Simulation summary

We ran r²SCAN+rVV10 with HSE06 band edges on monoclinic SrBiO3(010)/cubic LiAlSi(110) and found that its valence band offset of SrBiO3 with respect to LiAlSi is -0.95 eV and its conduction band offset of SrBiO3 with respect to LiAlSi is -0.33 eV.
When Ru2Si on Si(110), with segregated P is calculated with r²SCAN, the energy per unit interface area is -0.43 J m⁻².
We ran r²SCAN+rVV10 with HSE06 band edges on the tetragonal Sn(110)/orthorhombic SiB3(010) contact (remark: this method failed a lab check: a barrier's change between two metals on one substrate) and found that its n-type Schottky barrier is 1.38 eV and its p-type Schottky barrier is 0.81 eV.
When AuGa on amorphous SiO2 is calculated with r²SCAN (remark: a learned potential made the glass), the effective gate work function φ_m,eff is 4.344 eV, the workfunction of the detached gate metal is 4.547 eV and the work of adhesion W_ad for rigid separation is 0.144 J m⁻².
We ran r²SCAN+rVV10 on tetragonal TaP(103) on a tetragonal PrSF(001) substrate and found that its shortest distance across the interface is 2.19 Å and its interface dipole barrier is 0.15 eV.
When an AlAs1−xPx (x = 0.125)/Al0.25Ga0.75As0.9375P0.0625 heterostructure, coherently strained to (001)-oriented GaAs is calculated with HSE06 with spin–orbit coupling, the conduction band offset of Al0.25Ga0.75As0.9375P0.0625 with respect to AlAs0.875P0.125 is 0.168 eV, the valence band offset of AlAs0.875P0.125 with respect to Al0.25Ga0.75As0.9375P0.0625 is -0.470 eV, the calculated band gap of AlAs0.875P0.125 is 1.974 eV and the calculated band gap of Al0.25Ga0.75As0.9375P0.0625 is 1.672 eV.
We ran r²SCAN+rVV10 on a Ni(111) coating on ZrN(110) and found that its ideal work of separation is 3.52 J m⁻², its work of adhesion (limited to the metal's work of cohesion) is 3.52 J m⁻², its wetting angle is 65 degrees and its equilibrium interfacial distance d_0 is 2.07 Å.
When a CuAu(101) coating on Zr-terminated SrZrO3(010) is calculated with r²SCAN+rVV10 (remark: this method failed a lab check: a work of adhesion's change between two substrates), the ideal work of separation is 1.14 J m⁻², the work of adhesion (limited to the metal's work of cohesion) is 1.14 J m⁻² and the wetting angle is 101 degrees.